crystal, space group, functional, remark, result
Ca2In2I3Cl3, Cm, r²SCAN, doubtful: two programs disagree under PBEsol, conduction-band effective mass 1.75 m_e
tetragonal Br₂Li₂ORb₂, I4/mmm, BLYP+D3, -, C11 22.74 GPa; C12 28.87 GPa; C13 1.36 GPa; C33 26.73 GPa; C44 2.81 GPa
orthorhombic CuMgRbSe₂, Cmme, PBEsol, doubtful, mh* (harmonic average over directions) 1.164 m_e
Sc3RhAl3Sn2, P-62m, r²SCAN+D3(BJ), -, average volume per atom 19.1 Å3/atom